Simulation summary

YCI, sheet, +2.25% uniaxial strain along a shortest lattice vector, other dimensions held; LDA; density of states N(E) averaged over approximately EF ± 0.2 eV 0.262 states/eV per atom
Al5CoMoTi (space group P4/mmm), +1.5% uniaxial strain parallel to [100]; r2SCAN; density of states N(E) averaged over approximately EF ± 0.2 eV 0.611 states/eV per atom
α-Fe; r2SCAN; density of states N(E) averaged over approximately EF ± 0.2 eV 0.720 states/eV per atom; avg. Fermi velocity vF 4.462 10⁵ m/s; spin polarisation in the vicinity of the Fermi level -66.52 %; maximum local spin moment 2.668 μB [expt.: ordered moment = 2.22 μB (bcc, for Fe, polarised neutron diffraction)]
AgAl2Cu5 (space group R-3m); rev-vdW-DF2; density of states N(E) averaged over approximately EF ± 0.2 eV 0.272 states/eV per atom
IrPtSi2 (space group P21/m), +2% biaxial strain in the (010) plane, other dimensions held; PBE; density of states N(E) averaged over approximately EF ± 0.2 eV 0.159 states/eV per atom; energy difference ΔE with respect to the unstrained lattice 16.81 meV atom⁻¹; mean biaxial stress (tension positive) 8.631 GPa
Ru2SiO (space group P-6m2); PBE; density of states N(E) averaged over approximately EF ± 0.2 eV 0.946 states/eV per atom
In3Lu (space group Pm-3m); PBE+D3; density of states N(E) averaged over approximately EF ± 0.2 eV 0.412 states/eV per atom
AlC2SiTi4 (space group Pm), at a pressure of 20 GPa; PBEsol; density of states N(E) averaged over approximately EF ± 0.2 eV 0.388 states/eV per atom
In2S2Te (space group I4/mmm); PBE+D3(BJ); density of states N(E) averaged over approximately EF ± 0.2 eV 0.798 states/eV per atom
MgAl2CGe (space group P3m1), at 3 GPa; PBEsol; density of states N(E) averaged over approximately EF ± 0.2 eV 0.188 states/eV per atom
CuLuOsY (space group F-43m); r2SCAN; density of states N(E) averaged over approximately EF ± 0.2 eV 0.513 states/eV per atom; avg. Fermi velocity vF 5.965 10⁵ m/s
alpha-Co (space group P63/mmc); WC (remark: doubtful); density of states N(E) averaged over approximately EF ± 0.2 eV 0.817 states/eV per atom; spin polarisation in the vicinity of the Fermi level -54.61 %